DFT results

We ran G₀W₀@r²SCAN on B1 Be1 Ta1 (#109) (remark: a lower bound) and found that its quasihole lifetime at 2 eV from one-shot GW is 32.9 fs and its hot-hole inelastic mean free path λ_h at 2 eV from one-shot GW is 15.3 nm. When C2 Re1 Sc1 (#194) is calculated with G₀W₀@r²SCAN (remark: a lower bound), the quasihole lifetime at 2 eV from one-shot GW is 32.9 fs and the hot-hole inelastic mean free path λ_h at 2 eV from one-shot GW is 10.9 nm.